{"formula": "the gas-phase reaction AsH → As + H", "xc": "PBE0-D3(BJ)", "As-H distance to the leaving ligand in the reactant [Å]": 1.528, "total Wiberg-Mayer bond order to the leaving ligand": 1.00, "relaxed force constant of the bond that breaks [N/m]": 274, "Bader charge on the leaving ligand in the reactant [e]": -0.28, "electronic dissociation energy to unrelaxed fragments [kJ/mol]": 278}